Benchmark for LiYW2O8 (P2/c)

### Density
| source | value | notes |
|---|---|---|
| r2SCAN meta-GGA | 6.73 g/cm³ | calculated |
| measured | 6.73 g/cm³ | wolframite type, single crystal |